Computed values

crystal; symmetry; case; functional; result; observed
NiFe; C2/m; -; DFT (PBE); "electronic DOS in a window of about ±0.2 eV centered on the Fermi energy 0.904 states/eV per atom; average Fermi velocity 2.726 10⁵ m/s; spin polarisation of the electronic states near the Fermi level -59.73 %; max. atomic spin moment m_s 2.520 Bohr magnetons"; Fe0.5Ni0.5 (alloy, Fm-3m): ordered moment 2.54 μB (single crystal, for Fe, 300 K, disordered, neutron scattering)
CoPtGeSi; P21; -; DFT (PBEsol); electronic DOS in a window of about ±0.2 eV centered on the Fermi energy 0.378 states/eV per atom; -
CsCl-type YRh; -; -; DFT (PBE); electronic DOS in a window of about ±0.2 eV centered on the Fermi energy 0.522 states/eV per atom; -
RhB; P63/mmc; (10-10) surface, 11.6 Å film; DFT (PBEsol); electronic DOS in a window of about ±0.2 eV centered on the Fermi energy 0.196 states/eV per atom; -